compound, symmetry, system, method, result
NbMoSe2Te2, "P-6m2, hexagonal", "+2% equibiaxial strain in (0001), other strain components zero", rev-vdW-DF2, "density of states N(E) averaged over approximately EF ± 0.2 eV 0.581 states/eV per atom; average in-plane normal stress (+ tensile, − compressive) 3.180 GPa"
Mn2Ir3Au3, "P-4m2, tetragonal", same cell size and shape as Mn2Co3Au3, GGA-PBEsol, density of states N(E) averaged over approximately EF ± 0.2 eV 0.788 states/eV per atom; DOS spin polarization near EF 45.96 %; highest spin moment of any atom 3.548 μ_B
AuBiSe2, P3m1, -, SCAN, density of states N(E) averaged over approximately EF ± 0.2 eV 0.236 states/eV per atom; mean Fermi speed 4.038 10⁵ m/s
TaW2, "Fmmm, orthorhombic", -, GGA-PBEsol, density of states N(E) averaged over approximately EF ± 0.2 eV 0.456 states/eV per atom; mean Fermi speed 7.492 10⁵ m/s
Ni2MnFe, "P4/mmm, tetragonal", -, r²SCAN, density of states N(E) averaged over approximately EF ± 0.2 eV 0.638 states/eV per atom; mean Fermi speed 4.212 10⁵ m/s; DOS spin polarization near EF -54.05 %; highest spin moment of any atom 3.677 μ_B
In2BP2As, "P3m1, trigonal", -, PBEsol+D3(BJ), density of states N(E) averaged over approximately EF ± 0.2 eV 0.100 states/eV per atom
Ru2FeV, Fm-3m, on the lattice of Ru2FeSn, revPBE, density of states N(E) averaged over approximately EF ± 0.2 eV 0.607 states/eV per atom; mean Fermi speed 3.104 10⁵ m/s; DOS spin polarization near EF -19.04 %; highest spin moment of any atom 3.253 μ_B
ZrWSi2, "P-6m2, hexagonal", -, GGA-PBE, density of states N(E) averaged over approximately EF ± 0.2 eV 0.775 states/eV per atom; mean Fermi speed 3.954 10⁵ m/s; intraband plasma frequency ωp (isotropic average) 4.603 eV; intraband plasma frequency ωp (E ∥ ab) 4.597 eV; Drude plasma energy ħω_p along the c axis 4.615 eV; ⟨ρλ⟩ (orientational average) 10.70 10⁻¹⁶ Ω m²
In2O2Te, "I4/mmm, tetragonal", -, PBE+D3(BJ), density of states N(E) averaged over approximately EF ± 0.2 eV 0.205 states/eV per atom
In3GaSe4, Cmmm, "+3% uniaxial strain along [001], other dimensions held", rev-vdW-DF2, density of states N(E) averaged over approximately EF ± 0.2 eV 0.377 states/eV per atom
TiSe, "P63/mmc, hexagonal", same cell size and shape as TiTe, r²SCAN, density of states N(E) averaged over approximately EF ± 0.2 eV 1.008 states/eV per atom; mean Fermi speed 1.893 10⁵ m/s
MoReSTe3, "P3m1, trigonal", -, rev-vdW-DF2, density of states N(E) averaged over approximately EF ± 0.2 eV 0.594 states/eV per atom